tetragonal CoAgAl2 intermetallic (I-4m2, No. 119), (100) face, 7.3 Å film | r2SCAN+rVV10 | γ_surf 1.87 J m⁻²